DFT results

| Formula | Case | Method | Remark | Ionisation energy (mean of both faces) [eV] | Electron affinity (mean of both faces) [eV] | Calculated band gap (counting any surface states) [eV] |
|---|---|---|---|---|---|---|
| a free-standing (001) film of 6 cation layers cut from tetragonal (P42/nmc) HfO2 | indexed on a 3.6 × 3.6 × 5.2 Å cell, with 4 H2O taken up on each face per 25 Å² cell | one-shot HSE06 on r2SCAN+rVV10 orbitals and geometries | not checked against measurements; it may have no barrier to the lower form; some molecules are loosely bound and turn easily; sensitive to the arrangement of H; only metastable; the k-mesh can miss a band edge | 8.18 | 1.88 | 6.29 |